Q: What does r2SCAN+U+rVV10 give for V2OBr4 (space group C2/c, #15)?
A: The heat of formation is -1.23 eV/atom.

Task: estimate the DFT (PBE) result for LiLa2BiO6 (space group P2_1/c, #14).
Answer: heat of formation -2.34 eV/atom

Q: What does r2SCAN meta-GGA give for RbPbBiFe2S6 (space group C2/m, #12)?
A: The heat of formation is -0.66 eV/atom.

Q: What does PBE+U give for LiMn2Cr3O8 (space group R3m, #160)?
A: The heat of formation is -2.25 eV/atom.

Task: estimate the r2SCAN meta-GGA result for shandite-type Pd3Tl2S2.
Answer: heat of formation -0.42 eV/atom

Task: estimate the r2SCAN meta-GGA result for RbNa7Co2O6 (space group C2/m, #12).
Answer: heat of formation -1.39 eV/atom

Q: What does HSEsol give for AgAlSi2P4 (space group I-4, #82)?
A: The heat of formation is -0.31 eV/atom.

Task: estimate the r2SCAN meta-GGA result for Tl3Bi2Mn2F13 (space group P1, #1).
Answer: heat of formation -2.44 eV/atom

Task: estimate the DFT (PBE) result for Ni2TiSi (space group Fm-3m).
Answer: heat of formation -0.63 eV/atom

Task: estimate the r2SCAN+rVV10 result for AuIrTeBr2 (space group C2/m, #12).
Answer: heat of formation -0.26 eV/atom

Task: estimate the r2SCAN meta-GGA result for GdAuSi (space group P-6m2).
Answer: heat of formation -0.87 eV/atom

Task: estimate the PBE0 result for Hf3O4F4 (space group Cmmm, #65).
Answer: heat of formation -3.78 eV/atom